Simulation summary

At the r2SCAN meta-GGA level, Ca2Hf7O16 (R-3) shows a calcium electric field gradient (V_zz) of -0.97 ×10²¹ V/m², an EFG asymmetry parameter η at the Ca site of 0.00, an abs(C_Q) for Ca of 0.952 MHz and a highest NQR transition frequency for Ca of 0.204 MHz.

According to r2SCAN meta-GGA, SrAc2H4S2 (I4/mmm) has a hydrogen electric field gradient (V_zz) of 0.031 ×10²¹ V/m², an EFG asymmetry parameter η at the H site of 0.18, an abs(C_Q) for H of 0.0022 MHz, a highest NQR transition frequency for H of 0.0017 MHz, a sulfur electric field gradient (V_zz) of -0.61 ×10²¹ V/m² and an EFG asymmetry parameter η at the S site of 0.00.